{"compound": "ordered Zr0.5Ti0.5Si2(110) slab", "space_group": "F222", "system": "film thickness 4.3 Å", "method": "DFT-PBEsol", "remark": "doubtful: the cells may differ in a second way, such as a distortion that only some of them made, so their differences needn't come from the stated change", "density of states within about 0.2 eV of the Fermi level [states/eV per atom]": 0.475}
{"compound": "ordered AlP0.5As0.5", "space_group": "R3m", "method": "PBE+D3", "remark": "doubtful: it includes the strain energy of another functional's geometry", "formation energy [eV per atom]": -0.55}
{"compound": "ordered Cd0.6Hg0.4Se", "space_group": "I-4m2", "method": "PET-OMAD-S (machine-learned potential)", "volume [Å³ per atom]": 28.4}
{"compound": "ordered Sn0.5Si0.5O2", "space_group": "P2", "system": "nitrogen substituting for oxygen (NO) (site 2 of 6), with 4.17% nitrogen", "method": "revPBE", "net spin moment of the cell [μB]": 1, "largest spin moment on one atom [μB]": 0.285}
{"compound": "tantalum selenide TaSe2", "space_group": "P63/mmc", "system": "2D sheet, 4-layer", "method": "PBE+D3(BJ)", "density of states within about 0.2 eV of the Fermi level [states/eV per atom]": 0.804}
{"compound": "Sn2GeSiO8", "space_group": "P2", "system": "Al substituting for Ge, 1 in 4", "method": "DFT-PBEsol", "substitution energy [eV]": -1.56}
{"compound": "ferroelectric LiTaO3", "space_group": "R3c", "system": "(11-20) surface, 7.7 Å film", "method": "DFT-PBEsol", "surface energy [J/m²]": 1.44}
{"compound": "rhenium telluride ReTe2", "space_group": "Pa-3", "method": "DFT-PBE", "remark": "doubtful: it includes the strain energy of another functional's geometry", "formation energy [eV per atom]": 0.41}
{"compound": "BiSbSe2Te", "space_group": "R3m", "system": "sheet, 2 layers", "method": "MACE-MPA-0+D3(BJ) (machine-learned potential)", "cleavage energy [J/m²]": 0.40}
{"compound": "ordered Hf0.75Zr0.25S1.25Se0.75", "space_group": "Pm", "system": "neutral sulfur vacancy (VS) (site 4 of 5), 24-atom supercell, referenced to the pure elements", "method": "PW91", "remark": "doubtful: it includes the strain energy of another functional's geometry", "formation energy [eV]": 3.83}
{"compound": "GaSc3O6", "space_group": "R-3", "system": "Pb substituting for Sc (site 1 of 2), 1 in 12", "method": "DFT-PBEsol", "remark": "doubtful: it includes the strain energy of another functional's geometry", "substitution energy [eV]": 8.04}
{"compound": "Si2CGe", "space_group": "Cm", "system": "neutral germanium vacancy (VGe) (site 3 of 3), 36-atom supercell, referenced to the pure elements", "method": "DFT-PBE", "remark": "doubtful: it includes the strain energy of another functional's geometry", "formation energy [eV]": 0.36}
{"compound": "hcp Fe", "space_group": "P63/mmc", "system": "(0001) surface, 21.1 Å film", "measured": "Fe (Im-3m): work function = 4.67 eV", "method": "DFT-r2SCAN", "remark": "doubtful", "work function [eV]": 5.23}
{"compound": "CsGaS2-mC16", "space_group": "C2/c", "system": "(001) surface, 8.3 Å film", "method": "HSE06@PBE", "electron affinity [eV]": 2.30}
{"compound": "ordered Ga0.5Al0.5As", "system": "(11-20)-cut slab, slab thickness ca. 10 Å, Miller indices {110} referred to the underlying cubic lattice", "method": "r2SCAN+D3(BJ)", "ionization energy [eV]": 5.44}
{"compound": "ordered InP0.4As0.6(11-20) slab", "space_group": "R3m", "system": "film thickness 6.4 Å", "method": "PET-MAD-S 1.6 (machine-learned potential)", "surface energy [J/m²]": 0.68}